DFT results

SevenNet-l3i5 (machine-learned potential) predicts that BiBr₂Pb₄Sb (P1̄, no. 2) has a polycrystalline transverse sound velocity of 0.929 km s⁻¹ and a Debye temperature from elastic constants of 95.69 K.
DFT-HSE06 gives Cs₂HfPbSe₄ (P2/m, no. 10) a calculated energy band gap of 1.25 eV.